Calculated properties

At the r²SCAN level, Sr2Zn4GeSi3 (P-4m2) shows a formation energy of -0.34 eV per atom.